{"compound": "tetragonal Nb₅Te₄ (niobium telluride)", "space_group": "I4/m", "system": "+2% uniaxial strain along [001]", "method": "DFT-PBEsol", "remark": "doubtful", "strain energy per atom [meV per atom]": 2.647}
{"compound": "t-hafnia", "system": "+1.6% uniaxial strain along [110], other dimensions held", "method": "DFT-PBEsol", "remark": "doubtful: two programs disagree under PBEsol", "strain energy per atom [meV per atom]": 4.050}
{"compound": "orthorhombic intermetallic MnFe₂Pd₂Ni₇", "space_group": "Pmm2", "system": "+3% biaxial strain in the (001) plane, other dimensions held", "method": "DFT-PBEsol", "remark": "doubtful", "strain energy per atom [meV per atom]": 26.76}
{"compound": "zinc(II) oxide", "system": "+2.4% biaxial strain in the (10-10) plane, other dimensions held", "method": "Tersoff (force field)", "strain energy per atom [meV per atom]": 13.23, "avg. in-plane stress (+ = tension) [GPa]": 7.161}